With HSE06, we obtain for tetragonal UCoAs$_{2}$ (space group P4/nmm) a density of states within about 0.4 eV of the Fermi level of 0.318 states/eV per atom, a spin polarisation near the Fermi level of 4.40 % and a largest spin moment on one atom of 1.593 μB.

With SCAN, we obtain for orthorhombic BaPtSn$_{3}$ (space group Fmm2) a density of states within about 0.4 eV of the Fermi level of 0.359 states/eV per atom.

With HSE06, we obtain for tetragonal LaMo$_{2}$Si$_{2}$C (space group P4/mmm) a density of states within about 0.4 eV of the Fermi level of 0.338 states/eV per atom, a shear modulus (Hill average) of 118.4 GPa, a Young's modulus (Hill average) of 292.1 GPa, an elastic constant C11 of 414.8 GPa, an elastic constant C12 of 95.24 GPa and an elastic constant C13 of 82.45 GPa.

With HSE06, we obtain for the point defect Ga$_\text{Ge}$ (5-fold site) in tetragonal Ni$_{2}$ZrGe$_{2}$ (space group P4/nmm) (1 out of 16) (remark: doubtful: it relaxed to a cell whose proportions differ from the given one's by over 8%) a density of states within about 0.4 eV of the Fermi level of 0.342 states/eV per atom.